DFT results

compound	symmetry	system	theory	result	observed
ordered Rb0.5Li0.5Br	Immm, orthorhombic	uniaxial strain ε = +1.5% along [100]	r²SCAN	energy relative to the unstrained cell 0.508 meV/atom; uniaxial stress, positive in tension 0.343 GPa	-
ScTiB4	Immm, orthorhombic	-	SevenNet-l3i5 (machine-learned potential)	shear modulus (Hill average) 161.6 GPa; Young's modulus (Hill average) 389.2 GPa; Poisson's ratio (Hill average) 0.204; longitudinal speed of sound in a polycrystal 10.32 km/s; transverse speed of sound in a polycrystal 6.290 km/s; elastic Debye temperature 986.4 K	Sc0.5Ti0.5B2 (alloy, P6/mmm): Debye temperature 1060 K (calorimetric)
NOIF4	I4cm, tetragonal	3 GPa	rVV10	lowest optical phonon at the zone centre (negative if imaginary) 70.90 cm⁻¹	-
Zr5Ga	P4/mmm, tetragonal	-	GGA-PBEsol	lowest optical phonon at the zone centre (negative if imaginary) 63.32 cm⁻¹	-